tetragonal Cs1 Mo1 Nb1 O6 (#76) by hybrid DFT (HSE06) => calculated least direct gap 4.16 eV
triclinic Ag3 As1 Hg1 O4 (#1) by hybrid DFT (HSE06) => calculated least direct gap 2.39 eV, calculated band gap with spin-orbit coupling 1.93 eV